{"compound": "Hf5Mg", "space_group": "P4/mmm", "method": "MACE-MPA-0 (machine-learned potential)", "remark": "without LO-TO splitting", "top zone-centre optical mode [1/cm]": 218}
{"compound": "Ba3Ti2O7", "space_group": "No. 42", "system": "P = 5 GPa", "method": "PBEsol", "remark": "without LO-TO splitting", "top zone-centre optical mode [1/cm]": 636}
{"compound": "Cd2AsCl", "space_group": "No. 122", "method": "PBEsol", "remark": "without LO-TO splitting", "top zone-centre optical mode [1/cm]": 245}
{"compound": "MgHg3SeTe3", "space_group": "R3m", "method": "r2SCAN", "remark": "without LO-TO splitting", "top zone-centre optical mode [1/cm]": 242}
{"compound": "Li3UO4", "space_group": "No. 139", "system": "uniaxial strain ε = +1% along [100]", "method": "PET-OMat-S (machine-learned potential)", "remark": "without LO-TO splitting", "top zone-centre optical mode [1/cm]": 595}
{"compound": "Tl2HgSiSe4", "space_group": "No. 121", "system": "(100) in-plane biaxial strain of +3%", "method": "PET-OMat-S (machine-learned potential)", "remark": "without LO-TO splitting", "top zone-centre optical mode [1/cm]": 379}
{"compound": "W5Ag", "space_group": "No. 65", "system": "(001) in-plane biaxial strain of +1%", "method": "r2SCAN", "remark": "without LO-TO splitting", "top zone-centre optical mode [1/cm]": 204}
{"compound": "LiThNTe", "space_group": "No. 166", "method": "optPBE-vdW", "remark": "without LO-TO splitting", "top zone-centre optical mode [1/cm]": 549}
{"compound": "Ni2PtAl3", "space_group": "No. 65", "method": "PBEsol", "remark": "without LO-TO splitting", "top zone-centre optical mode [1/cm]": 360}
{"compound": "ordered Ga0.375Al0.625Sb", "space_group": "No. 160", "method": "r2SCAN", "remark": "without LO-TO splitting", "top zone-centre optical mode [1/cm]": 331}
{"compound": "MoNb6Pd", "space_group": "No. 139", "method": "PBEsol", "remark": "without LO-TO splitting", "top zone-centre optical mode [1/cm]": 240}
{"compound": "MgTiIrIn", "space_group": "No. 216", "method": "PBEsol", "remark": "without LO-TO splitting", "top zone-centre optical mode [1/cm]": 312}
{"compound": "Rb2CdF2I2", "space_group": "No. 139", "method": "r2SCAN", "remark": "without LO-TO splitting", "top zone-centre optical mode [1/cm]": 197}
{"compound": "CaSeO4", "space_group": "No. 82", "method": "PBEsol", "remark": "without LO-TO splitting", "top zone-centre optical mode [1/cm]": 875}
{"compound": "RbAg2AuS2", "space_group": "No. 12", "system": "(010) in-plane biaxial strain of -1.6%", "method": "PBEsol", "remark": "without LO-TO splitting", "top zone-centre optical mode [1/cm]": 355}
{"compound": "Nb2Ru", "space_group": "No. 164", "system": "keeping the Hf2Ru lattice", "method": "r2SCAN", "remark": "without LO-TO splitting", "top zone-centre optical mode [1/cm]": 206}